Simulation summary

According to r2SCAN meta-GGA, trigonal Th2CaCN2 in P-3m1 has an atomic volume of 17.8 Å³/atom.

At the r2SCAN+rVV10 level, 1T-IrTe2 shows an E_form of -0.30 eV/atom.

According to r2SCAN meta-GGA, LiC2H in P21/m has a clamped-ion dielectric permittivity ε(∞) of 2.56.

According to r2SCAN meta-GGA, AuCd-type PtNb has a D_calc of 14.68 g/cm3, an energy above the convex hull of competing phases of 18 meV/atom, a cohesive energy of 6.75 eV/atom and a total DOS at the Fermi energy of 0.54 per eV per atom.

At the r2SCAN+U level, rhombohedral MnSrLi2F6 in R3 shows an atomic volume of 11.4 Å³/atom.

At the r2SCAN meta-GGA level, rhombohedral TlKF2 in R-3m shows a total magnetic moment per atom of 0.00 μB/atom.

At the r2SCAN with independent particles and HSE06's gap, at long wavelengths level, ilmenite-type ZnGeO3 in R-3 (gap: HSE06, wavelength: 589, thickness: 500) shows a zero-frequency IPA refractive index n(0) of 1.92 and a Δn(ω→0) in the IPA of 0.024.

At the r2SCAN+rVV10 level, tetragonal RbClF2 in I4/mcm shows an atomic volume of 19.8 Å³/atom.